According to r2SCAN meta-GGA, an O atom (bonded to 2 In and 2 Zn at 1.89 to 2.21 Å) in a-InGaZnO₄ at a low density of 5.53 g/cm³ (quenched sample no. 5, free of defects) (remark: such values missed their lab check; a learned potential made the glass) has a C_Q (e²qQ/h) of ¹⁷O of 1.70 MHz and an electric-field-gradient (EFG) asymmetry η of 0.16.